{"formula": "BaPdSn₃", "sg": "I4mm", "xc": "r2SCAN", "plasma frequency ω_p [eV]": 4.6, "rms electron speed at E_F [×10⁶ m/s]": 0.81, "ω_log [meV]": 10, "ħω̄_2 [meV]": 12, "Eliashberg function moment 2∫ω α²F(ω) dω [meV²]": 53, "energy below which phonons contribute 50% of the EPC constant λ [meV]": 10}
{"formula": "CaMg₅Ga₂", "sg": "Immm", "xc": "r2SCAN", "plasma frequency ω_p [eV]": 4.7, "rms electron speed at E_F [×10⁶ m/s]": 0.74, "total DOS at the Fermi level (both spins) [per eV per atom]": 0.35, "λ": 0.31, "transport electron-phonon coupling constant": 0.30, "energy below which phonons contribute 50% of the transport coupling constant λ_tr [meV]": 17}
{"formula": "BaSc₂Sb₂O", "sg": "P4/mmm", "xc": "r2SCAN", "plasma frequency ω_p [eV]": 1.8, "rms electron speed at E_F [×10⁶ m/s]": 0.47, "ω_log [meV]": 21, "ħω̄_2 [meV]": 28, "Eliashberg function moment 2∫ω α²F(ω) dω [meV²]": 120, "energy below which phonons contribute 50% of the EPC constant λ [meV]": 22}
{"formula": "Nb3AsTe3", "sg": "P63/m", "xc": "r2SCAN", "Drude plasma frequency in the a direction [eV]": 1.2, "c-axis plasma frequency [eV]": 2.2}
{"formula": "Ti2InC", "sg": "P63/mmc", "xc": "r2SCAN", "plasma frequency ω_p [eV]": 3.6, "rms electron speed at E_F [×10⁶ m/s]": 0.52, "ω_log [meV]": 31, "ħω̄_2 [meV]": 40, "Eliashberg function moment 2∫ω α²F(ω) dω [meV²]": 220, "energy below which phonons contribute 50% of the EPC constant λ [meV]": 31}
{"formula": "MgPdSn", "sg": "F-43m", "xc": "PBEsol with spin–orbit coupling", "plasma frequency ω_p [eV]": 7.4, "rms electron speed at E_F [×10⁶ m/s]": 1.00, "ω_log [meV]": 12, "ħω̄_2 [meV]": 16, "Eliashberg function moment 2∫ω α²F(ω) dω [meV²]": 83, "energy below which phonons contribute 50% of the EPC constant λ [meV]": 14}
{"formula": "YScZn₂Sn₂", "sg": "P6₃/mmc", "xc": "r2SCAN", "plasma frequency ω_p [eV]": 2.3, "rms electron speed at E_F [×10⁶ m/s]": 0.53, "ω_log [meV]": 15, "ħω̄_2 [meV]": 18, "Eliashberg function moment 2∫ω α²F(ω) dω [meV²]": 39, "energy below which phonons contribute 50% of the EPC constant λ [meV]": 17}
{"formula": "Pd₇P₃", "sg": "R-3", "xc": "PBEsol", "plasma frequency ω_p [eV]": 3.0, "rms electron speed at E_F [×10⁶ m/s]": 0.37, "total DOS at the Fermi level (both spins) [per eV per atom]": 0.34, "λ": 0.51, "transport electron-phonon coupling constant": 0.53, "energy below which phonons contribute 50% of the transport coupling constant λ_tr [meV]": 8.8}